Compound & Space group & Case & Method & Result & lab value \\
\hline
ordered AlSe$_{0.5}$S$_{0.5}$ & R3m & two-dimensional crystal, 2 ML & PBEsol+D3 & theoretical band gap E$_{g}$ 1.54 eV & - \\
Ge$_{4}$Se$_{2}$SnTe$_{3}$ & Cm & (010) facet, film thickness 4.1 Å & DFT-PBEsol & VBM depth below vacuum 4.60 eV & - \\
NaBiS$_{2}$ (sodium bismuth disulfide) & R$\bar{3}$m & (11$\bar{2}$0) facet, film thickness 6.0 Å & DFT (LDA) & specific surface energy 0.82 J/m² & - \\
Cu3Al2 & C2/m & - & EAM (force field) & volume per atom 12.7 A^3/atom & - \\
As$_{2}$Cs$_{2}$Si & Ibam & neutral Cs monovacancy (V$_\text{Cs}$), simulation box of 30 atoms & DFT-PBEsol & theoretical maximum bandgap in the neighbourhood of the Fermi energy 1.119 eV; theoretical HOMO-LUMO energy gap ΔE$_{HL}$ 0.000 eV & - \\
WS$_{2}$ (tungsten disulphide) & - & two-dimensional crystal & DFT-HSE06 & electron affinity 3.58 eV & - \\
Al2SbAs & P-4m2 & Se substituting for As, 1 in 8 & DFT-PBEsol & unit-cell parameter a 4.210 Å; unit-cell parameter c 5.859 Å; avg. dopant–NN distance (4 neighbors) 2.588 Å; per-atom volume change ΔV/V$_{0}$ 0.164 % & - \\
wurtzite MgO & P63mc & (11-20) surface, 6.6 Å film & DFT-r2SCAN & VBM depth below vacuum 5.87 eV & MgO (Fm-3m): ionisation energy 6.7 eV (MIES) \\